{"compound": "TaMo₃Se₆Te₂", "space_group": "P1, No. 1", "system": "neutral native Mo interstitial, 24-atom cell, from the pure elements", "method": "SevenNet-l3i5 (machine-learned potential)", "remark": "doubtful: it includes the strain energy of another functional's geometry", "defect formation energy [eV]": 1.64}
{"compound": "KIrS₂", "space_group": "R3̄m, No. 166", "method": "HSEsol", "calculated band gap [eV]": 2.24}
{"compound": "NiSbTe", "space_group": "P2₁3, No. 198", "method": "HSE", "remark": "doubtful: it includes the strain energy of another functional's geometry", "energy of formation [eV/atom]": -0.26}
{"compound": "Ti₃SiC (0 0 1) surface", "space_group": "Pnma, No. 62", "system": "11.8 Å film", "method": "HSE", "work function [eV]": 4.07}
{"compound": "V₇Ni", "space_group": "Im3̄m, No. 229", "method": "LDA", "density of states within about 0.4 eV of the Fermi level [states/eV per atom]": 1.382}
{"compound": "CuAgCl₈", "space_group": "C2, No. 5", "method": "r2SCAN+D3(BJ)", "energy of formation [eV/atom]": -0.37}
{"compound": "AuCu₄ (0 1 0) surface", "space_group": "Immm, No. 71", "system": "5.3 Å film", "method": "HSE", "calculated band gap [eV]": 0.00}
{"compound": "Bi₄STe₂Se₃", "space_group": "Cm, No. 8", "method": "HSE06+D3", "calculated band gap [eV]": 1.06}